Calculations on the La2Rh2Pd (101) surface [P4/mbm] (6.9 Å thick) with optB88-vdW yield a work function of 3.08 eV. With r²SCAN, we obtain for the Ba8AuIn2 (001) surface [C2/m] (15.1 Å thick) (remark: doubtful: the cells may differ in a second way, such as a distortion that only some of them made, so their differences needn't come from the stated change) a work function of 2.15 eV.